- Cu7Li22Ge7Te4 [R3m, #160]: r²SCAN+rVV10 elastic shear modulus 31 GPa, Young's modulus E 76 GPa
- CaTaS3 [Pnma]: r²SCAN elastic shear modulus 41 GPa, Young's modulus E 103 GPa
- ScCu2Si2 [I4/mmm]: r²SCAN elastic shear modulus 75 GPa, Young's modulus E 189 GPa
- In2Sc2N [R-3m, #166]: r²SCAN elastic shear modulus 40 GPa, Young's modulus E 105 GPa
- Sc3Ge2Se3 [I4/mmm, #139]: r²SCAN elastic shear modulus 53 GPa, Young's modulus E 131 GPa
- ThGd2SrAs4 [P2/c, #13]: r²SCAN+rVV10 elastic shear modulus 49 GPa, Young's modulus E 121 GPa
- In4Te2S [Pnnm, #58]: r²SCAN+rVV10 elastic shear modulus 18 GPa, Young's modulus E 47 GPa
- Hf3As2Se9 [P31m, #157]: r²SCAN+D4 elastic shear modulus 15 GPa, Young's modulus E 38 GPa
- SnCs5P3 [Pnma, #62]: r²SCAN elastic shear modulus 6 GPa, Young's modulus E 15 GPa
- Hg5Pd3Na [P6/mmm, #191]: r²SCAN elastic shear modulus 9 GPa, Young's modulus E 27 GPa
- Ga2MgSiAs4 [I-42m, #121]: r²SCAN elastic shear modulus 39 GPa, Young's modulus E 99 GPa
- AlZr4C3 [P6_3/mmc, #194]: r²SCAN+rVV10 elastic shear modulus 127 GPa, Young's modulus E 303 GPa